Simulation summary

Task: estimate the HSE06 on r2SCAN+rVV10 geometries result for Hf0.5Zr0.5O2 with the monoclinic P21/c structure and 12.5% cationic substitution by Ce (εxx = εyy = +2% referred to the polar phase's (001) plane, this phase's own lowest-energy orientation, one SQS realization, Hf14Zr14Ce4O64) (remark: not checked against measurements).
Answer: highest occupied electronic level measured from that of the polar Pca2_1 film, with energies lined up at the anions 0.01 eV and ΔEC relative to the polar Pca21 film (aligned at the anions) 0.21 eV

Q: What does HSE06 on r2SCAN+rVV10 geometries give for the antipolar Pbca phase of ZrO2 with 12.5% Ti substitution on the cation sublattice (εxx = εyy = +2% referred to the polar phase's (001) plane, this phase's own lowest-energy orientation, one SQS realization, Zr28Ti4O64) (remark: not checked against measurements)?
A: The highest occupied electronic level measured from that of the polar Pca2_1 film, with energies lined up at the anions is 0.01 eV and the ΔEC relative to the polar Pca21 film (aligned at the anions) is -0.26 eV.

Task: estimate the HSE06 on r2SCAN+rVV10 geometries result for polar orthorhombic (Pca21) HfO2 with Sr on 6.25% of the cation sites and compensating vacancies on 3.12% of the O sites (εxx = εyy = 0% referred to the polar phase's (111) plane, this phase's own lowest-energy orientation, one SQS realization, Hf30Sr2O62) (remark: not checked against measurements).
Answer: highest occupied electronic level measured from that of the polar Pca2_1 film, with energies lined up at the anions 0.00 eV and ΔEC relative to the polar Pca21 film (aligned at the anions) 0.00 eV

Q: What does HSE06 on r2SCAN+rVV10 geometries give for antipolar Pbca-HfO2 with 6.25% of the host cations replaced by yttrium and 6.25% by tantalum (εxx = εyy = +2% referred to the polar phase's (001) plane, this phase's own lowest-energy orientation, one SQS realization, Hf28Y2Ta2O64) (remark: not checked against measurements)?
A: The highest occupied electronic level measured from that of the polar Pca2_1 film, with energies lined up at the anions is -0.05 eV and the ΔEC relative to the polar Pca21 film (aligned at the anions) is -0.16 eV.